crystal  space group  case  theory  result
TcGe  Pm-3m  -  r2SCAN meta-GGA  D_calc 10.10 g/cm^3; energy relative to competing phases 156 meV per atom; atomisation energy per atom 5.08 eV per atom; density of states at the Fermi level 0.76 per eV per atom
strontium platinum phosphide SrPt3P  P4mm  -  phonons alone in PBEsol, at 300 K  electron mean free path at 300 K 5.1 nm
neodymium ruthenium iridium boride NdRu2Ir2B4  P-4  -  r2SCAN+rVV10  current spin polarisation (positive for majority spin) 0.0 %; RMS Fermi velocity vF,rms 2.89 10⁵ m/s; lowest Drude plasma frequency in any crystal direction 1.28 eV; resistivity scaling figure of merit ρ0 × λ 24.2 10⁻¹⁶ Ω m²; (ρλ)_min (best transport axis) 10.2 10⁻¹⁶ Ω m²; resistivity times electron mean free path along the axis where the product is largest 77.0 10⁻¹⁶ Ω m²
ScBi  P63/mmc  -  r2SCAN meta-GGA  smallest principal value of the phonon-limited resistivity tensor at 300 K 21.51 μΩ cm; ratio of the resistivity along the least conductive direction to that along the most conductive 1.37; phonon-limited resistivity at 77 K from the Ziman formula (r2SCAN) 3.52 μΩ cm; r2SCAN relative temperature coefficient of the electron-phonon resistivity, d(ln ρ)/dT, at 300 K 0.36 % per K; Drude relaxation time at 300 K (r2SCAN) 42.8 fs; r2SCAN plasma frequency 2.20 eV
Cd2ScSbO6  R3  -  HSE06 hybrid DFT  net magnetization 0.00 μ_B/atom
Ca2Cu  Pnma  -  r2SCAN+rVV10, from the optical spectrum  Drude plasma energy ħω_p 3.45 eV
yttrium thallium oxide Y2Tl3O2  P4/nmm  -  r2SCAN+rVV10  D_calc 9.22 g/cm^3; energy relative to competing phases 20 meV per atom; atomisation energy per atom 5.04 eV per atom; density of states at the Fermi level 0.28 per eV per atom
La3Th  P4/mmm  -  linear response in PBEsol  electron-phonon coupling constant λ 1.84
Hf2AsTe4Br  Pmm2  -  rev-vdW-DF2  V/N 27.7 Å3/atom
HfPdAu2 intermetallic  Pmmn  element: Au  a learned potential, harmonic, on a structure that the potential relaxed and DFT didn't  lowest Γ-point optical phonon frequency from a machine-learned potential (negative if imaginary) 67 cm⁻¹; ML-potential frequency of the top Gamma-point phonon excluding the LO shift 177 cm⁻¹; phonon ω_min over cell-doubling q (ML potential, < 0 if imaginary) 47 cm⁻¹; MLIP minimum phonon frequency ω_min (negative if imaginary, otherwise 0) 0 cm⁻¹; upper limit of the phonon spectrum predicted by an ML potential 179 cm⁻¹; MLIP-predicted mean phonon wavenumber 117 cm⁻¹
Pb2BiO2  P21/c  -  rev-vdW-DF2  theoretical bandgap energy 0.59 eV
lead indium chloride PbInCl3  R3c  -  r2SCAN+rVV10  V/N 28.9 Å3/atom
potassium thorium oxide K2ThO3  C2/c  -  HSE06 hybrid DFT  theoretical bandgap energy 5.26 eV
ThCr2Si2-type SmCo2P2  -  -  r2SCAN meta-GGA  V/N 14.3 Å3/atom
ScSI  Pmmn  -  r2SCAN+rVV10  D_calc 3.83 g/cm^3; energy relative to competing phases -11 meV per atom; atomisation energy per atom 4.79 eV per atom
potassium silver sulfide KAg3S2  P-3m1  -  HSE06 hybrid DFT  theoretical bandgap energy 2.79 eV